First-principles data

HfZrSe2Te2 (P2/m), neutral Zr vacancy, 24-atom cell, from the pure elements
functional: optB88-vdW
remark: doubtful: it includes the strain energy of another functional's geometry
defect formation energy: 4.73 eV